According to r²SCAN on HSE06 geometries, interstitial Mn in diamond cubic Si (Fd-3m) (charge +2, spin 5/2, about Td symmetry, nucleus: Mn with 10 Si at 2.48 to 2.77 Å, part of the defect and with the most spin) (remark: not checked against measurements) has a nuclear quadrupole coupling constant of ⁵⁵Mn of 0.00 MHz.

According to DD-PBE0 on HSE06 geometries, Mn_Hf in monoclinic hafnia (P2_1/c) (charge 0, spin 3/2, about C1 symmetry, nucleus: Mn with 6 O at 1.84 to 2.16 Å, part of the defect and with the most spin) (remark: not checked against measurements; the sign means little, as η is near 1) has a nuclear quadrupole coupling constant of ⁵⁵Mn of 14.2 MHz.

According to PBEsol on HSE06 geometries, Mn_Si in 4H-silicon carbide (4H polytype, charge -1, spin 2, on the quasi-cubic site of Si, about Cs symmetry, nucleus: Mn with 4 C at 2.01 to 2.04 Å, part of the defect and with the most spin) (remark: not checked against measurements) has a nuclear quadrupole coupling constant of ⁵⁵Mn of 68.8 MHz.

At the HSE06 level, Mn_Ga in IGZO (P2/m) (Ga and Zn ordered in rows, charge 0, spin 2, about Cs symmetry, nucleus: Mn with 5 O at 1.90 to 1.97 Å, part of the defect and with the most spin) (remark: not checked against measurements) shows a nuclear quadrupole coupling constant of ⁵⁵Mn of 57.7 MHz and an EFG asymmetry (Vxx − Vyy)/Vzz of 0.01.